| compound | symmetry | functional | result | experiment |
|---|---|---|---|---|
| zirconium carbosulfide MAX phase | - | GGA-PBE | shear modulus 114 GPa; Young's modulus (Y) 278 GPa | - |
| Al3 N1 O3 | R-3m | GGA-PBE | shear modulus 134 GPa; Young's modulus (Y) 332 GPa | Al3 N1 O3 (spinel, Fd-3m): Young's modulus = 330 GPa (298 K) |
| cesium lithium iron oxide (Cs2LiFeO4) | I-4 | r2SCAN+U | volume 17.9 Å³/atom | - |
| Cs2BaGe4 | I-42m | HSE | calculated direct gap Eg^dir 0.85 eV | - |